Fr2AsOClF4 in I4mm by r2SCAN (remark: doubtful: two programs disagree under PBEsol) => cell length c 9.127 angstrom, average nearest-neighbor distance for fluorine atoms 1.807 angstrom, average nearest-neighbor distance for chlorine atoms 2.431 angstrom
SrAuSb in P-6m2, +0.8% uniaxial strain along [11-20] by r2SCAN => cell length c 13.27 angstrom, crystal density 7.911 g/cm³, average nearest-neighbor distance ⟨dNN⟩ 2.970 angstrom, shortest Au–X distance (X in the first shell) 2.721 angstrom, d_max from Au to its first coordination shell 2.729 angstrom, average lateral strain -0.230 %